Calculated properties

| formula | symmetry | method | result |
|---|---|---|---|
| AlGaPdSr | R3m, no. 160 | r²SCAN | electrons per atom (filled shells, Pd 4d) 9.3; band centre from the Fermi level (filled shells, Pd 4d) -3.54 eV; electrons per atom (filled shells, Ga 4s) 1.2; band centre from the Fermi level (filled shells, Ga 4s) -6.40 eV; electrons per atom (filled shells, Ga 4p) 2.5; band centre from the Fermi level (filled shells, Ga 4p) -2.52 eV |
| Mo2VTe6 | C2/m, no. 12 | r2SCAN+rVV10 | electrons per atom (filled shells, V 3d) 3.8; band centre from the Fermi level (filled shells, V 3d) -1.32 eV; electrons per atom (filled shells, Mo 4d) 5.4; band centre from the Fermi level (filled shells, Mo 4d) -2.52 eV; electrons per atom (filled shells, Te 5s) 1.8; band centre from the Fermi level (filled shells, Te 5s) -11.27 eV |
| buergerite tourmaline NaFe3Al6Si6O30B3F | - | r2SCAN+U | electrons per atom (filled shells, Fe 3d) 5.6; band centre from the valence band top (filled shells, Fe 3d) -5.57 eV; electrons per atom (filled shells, Al 3p) 0.7; band centre from the valence band top (filled shells, Al 3p) -4.37 eV; electrons per atom (filled shells, Si 3p) 0.9; band centre from the valence band top (filled shells, Si 3p) -5.09 eV |
| V2YbGdO8 | I-4m2, no. 119 | r²SCAN | electrons per atom (filled shells, Yb 4f) 13; band centre from the valence band top (filled shells, Yb 4f) -1.27 eV; electrons per atom (filled shells, V 3d) 2.9; band centre from the valence band top (filled shells, V 3d) -3.06 eV; electrons per atom (filled shells, O 2p) 4.8; band centre from the valence band top (filled shells, O 2p) -1.99 eV |
| Cu3RhCa2 | R-3m, no. 166 | r²SCAN | electrons per atom (filled shells, Rh 4d) 8.9; band centre from the Fermi level (filled shells, Rh 4d) -2.10 eV; electrons per atom (filled shells, Cu 3d) 9.8; band centre from the Fermi level (filled shells, Cu 3d) -3.10 eV |
| Pd8AsP2 | Cm, no. 8 | r²SCAN | electrons per atom (filled shells, P 3p) 3.4; band centre from the Fermi level (filled shells, P 3p) -5.59 eV |
| PaFr5Se5 | C2/m, no. 12 | r2SCAN+rVV10 | electrons per atom (filled shells, Pa 6d) 2.7; electrons per atom (filled shells, Pa 5f) 1.7; band centre from the valence band top (filled shells, Pa 5f) -0.84 eV; electrons per atom (filled shells, Se 4p) 4.9; band centre from the valence band top (filled shells, Se 4p) -1.20 eV |
| Sr3MgH8 | P63mc | r²SCAN | electrons per atom (filled shells, H 1s) 1.6; band centre from the valence band top (filled shells, H 1s) -1.65 eV |
| Ru3ThY2 | P-3m1, no. 164 | r²SCAN | electrons per atom (filled shells, Y 4d) 1.9; band centre from the Fermi level (filled shells, Y 4d) -2.09 eV; electrons per atom (filled shells, Th 6d) 2.8; band centre from the Fermi level (filled shells, Th 6d) -2.50 eV; electrons per atom (filled shells, Th 5f) 0.6; band centre from the Fermi level (filled shells, Th 5f) -1.59 eV |
| HfGa2MgO6 | R3, no. 146 | r²SCAN | electrons per atom (filled shells, O 2p) 5.0; band centre from the valence band top (filled shells, O 2p) -1.86 eV |
| Au4Ca3Ba2 | P21/c, no. 14 | r²SCAN | electrons per atom (filled shells, Ba 5p) 6.0; band centre from the Fermi level (filled shells, Ba 5p) -14.24 eV; electrons per atom (filled shells, Au 5d) 9.9; band centre from the Fermi level (filled shells, Au 5d) -4.77 eV |
| InLi2 | Cmcm, no. 63 | r²SCAN | electrons per atom (filled shells, In 5s) 1.3; band centre from the Fermi level (filled shells, In 5s) -5.44 eV; electrons per atom (filled shells, In 5p) 2.8; band centre from the Fermi level (filled shells, In 5p) -1.74 eV |